Formula & System & Method & Remark & Log10 of the uptake rate on Ru(0001) over that on Si3N4 (150 °C) & Log10 of the uptake rate on Ru(0001) over that on Si3N4 (250 °C) & Log10 of the uptake rate on Ru(0001) over that on Si3N4 (350 °C) \\
\hline
clean Ru(0001) vs. a-Si$_3$N$_4$, σ(NH$_2$) = 4.3 nm⁻², σ(NH) = 4.3 nm⁻² & initial uptake of tricarbonyl(2,3-dimethylbutadiene)ruthenium after the inhibitor (dimethylamino)trimethylsilane (100 Pa; a layer with a one-molecule gap in each cell wherever it stays), precursor pressure of 10 Pa & transition-state theory on r2SCAN+rVV10 (no better than guessing on published processes) & this method missed its lab check on sticking probabilities; first steps on ideal surfaces, not a film's selectivity; one patch of a glass that a learned potential made; the slab has a lower form; this approach missed its lab check on selectivity; uptake on Ru(0001) may be too high & 17.0 & 14.6 & 12.9 \\